Simulation summary

[DFT-r2SCAN] NbIrAl2 (space group P4/mmm): niobium 4d density of states at the Fermi energy per eV per niobium atom = 0.62, iridium 5d density of states at the Fermi energy per eV per iridium atom = 0.15, aluminum 3p density of states at the Fermi energy per eV per aluminum atom = 0.086
[r2SCAN+U shifted to the HSE06 gap] vanadium dioxide (VO2) (space group C2/m, No. 12): 589 nm refractive index along an indicatrix axis inclined at 12° to a = 2.39, refractive index n along [010] at λ = 589 nm = 2.55, n (λ = 589 nm, E at 32° to c) = 3.05 [experimental value: VO2 (P21/c): refractive index = 2.59]
[DFT-r2SCAN] Pd21Ge8 (space group I41/a): second-order elastic constant C11 = 234 GPa, second-order elastic constant C12 = 111 GPa, second-order elastic constant C13 = 154 GPa, second-order elastic constant C33 = 219 GPa, second-order elastic constant C44 = 42.2 GPa, second-order elastic constant C66 = 16.5 GPa
[DFT-r2SCAN] Y2Au5Al3 (space group Cmc21): average volume per atom = 19.2 Å3/atom
[DFT-HSE06] NaLi3CrSbO6 (space group C2, No. 5): theoretical min. direct gap = 4.81 eV, theoretical band gap including spin-orbit coupling = 4.75 eV
[DFT-r2SCAN] Sc2Fe3Al (space group P63/mmc): average volume per atom = 15.3 Å3/atom
[r2SCAN+U] Ra2GdNpO6 (space group Fm-3m, No. 225): formation energy relative to the convex hull = 0.0 meV per atom, mass density = 9.03 g/cc
[DFT-r2SCAN] Li3CuNb4O12 (space group P1, No. 1): valence-band hole effective mass at an angle of 2° to a = 3.4 m_0, hole effective mass mh* at 26° to the [01−1] axis = 44 m_0
[DFT-r2SCAN] MgCu5Zn2 (space group P4/mmm): second-order elastic constant C11 = 199 GPa, second-order elastic constant C12 = 41.4 GPa, second-order elastic constant C13 = 118 GPa, second-order elastic constant C33 = 120 GPa, second-order elastic constant C44 = 92.6 GPa, second-order elastic constant C66 = 20.2 GPa
[DFT-r2SCAN] KTl2SbF6 (space group P21/c, No. 14), recoil-free γ-ray resonance absorption by antimony-121: δ(Sb) relative to InSb = -12.43 mm/s, Mössbauer quadrupole coupling of antimony = 0.97 mm/s, zz component of the Sb electric-field-gradient tensor in its principal axis system = -2.22 ×10²¹ V/m², EFG asymmetry parameter η at the Sb site = 0.43
[r2SCAN+rVV10] K4PoSe (space group P4/mmm): heat of formation = -1.16 eV atom⁻¹
[r2SCAN+rVV10] KNaAsSe3 (space group Cmcm, No. 63): nearest-neighbour As–Se distance = 2.32 Å, nearest-neighbour Na–Se distance = 2.88 Å, nearest-neighbour K–Se distance = 3.36 Å